Calculated properties

- the reaction Sc(N(CH3)2)* + H* → Sc* + HN(CH3)2* on Al/Sc-terminated Al3Sc(111): harmonic transition-state theory on rev-vdW-DF2 (remark: this method missed its lab check on barriers; the saddle is only one stage's, and another may be higher; DFT didn't follow the whole path) base-10 logarithm of the per-site forward rate constant in s⁻¹ at 200 °C and unit coverages 0.9, base-10 logarithm of the per-site forward rate constant in s⁻¹ at 300 °C and unit coverages 3.2, base-10 logarithm of the per-site forward rate constant in s⁻¹ at 400 °C and unit coverages 4.9, log₁₀(k_−1/s⁻¹), reverse step, per site with θ = 1 for each reacting adsorbate, T = 300 °C 12.9
- zinc-blende gallium arsenide, H_i defect, charge +1, atom: Ga with 1 H at 1.87 Å and 3 As at 2.40 Å, 1.9 Å from the defect: HSE06 ΔSCF on r2SCAN geometries (remark: such values missed their lab check, which had only other elements; one k-point can split like atoms by about 0.3 eV) Ga 2p core-level binding energy shift from the defect-free crystal 0.80 eV
- SnO2 (P42/mnm) heavily doped with H to 1.7×10²¹ cm⁻³ (3.12% substitution of O), periodic dopants in the neutral charge state, lattice vectors of the r2SCAN-relaxed undoped host, spin-orbit effects omitted: LAK on r2SCAN geometries (remark: the same calculation in HSE06 missed its lab check) calculated Eg(doped) − Eg(undoped), taken between host-like band edges 0.380 eV
- extra Ga atom in organosilicate glass (SiCOH) with one methyl group to each Si, averaged over the lowest-energy site in each cell: HSE06 on r2SCAN geometries (remark: not checked against measurements; the glass is a bond-switching model; inside a band) E(2+/+) - E_VBM -0.01 eV
- polar o-Hf0.5Zr0.5O2 with 3.12% of the cations replaced by Ba and 1.56% of the O sites left vacant as compensation, film orientation (001), biaxial strain -3%, alloy model: one Zr16Hf15BaO63 SQS, domain state: single, tensor axes: 1 = long axis, 3 = P direction from the fluorite reference: LDA (remark: not checked against measurements) piezoelectric tensor element e31 -0.44 C/m², piezoelectric tensor element e32 -1.97 C/m², piezoelectric tensor element e15 0.07 C/m², piezoelectric tensor element e24 0.86 C/m²
- amorphous form of HfF4, reaction HfBr* + F* + HBr(g) → HfBr2* + HF(g) at a top Hf atom (originally bonded to 6 F), 1.39 nm² supercell: ωB97M-V//r2SCAN+rVV10 (remark: not checked against measurements; one site of one small amorphous model) energy change on ligand uptake 0.25 eV
- bare Cu(111), ordered monolayer of the carboxylic acid C7H6O2 (R-COOH → RCOO* + ½ H2, R = phenyl): BEEF-vdW on rev-vdW-DF2 geometries (remark: this kind of calculation missed its lab check) most stable coverage by energy per molecule (among 3.64, 4.55 and 5.21) 4.55 molecules/nm²
- wurtzite GaN with Sc on 8.33% of the cation sites, (0001) film at -2% biaxial strain, one quasi-random Ga44Sc4N48 cell: r2SCAN+rVV10 (remark: not checked against measurements) lattice parameter a 3.141 Å, c-axis lattice constant 5.251 Å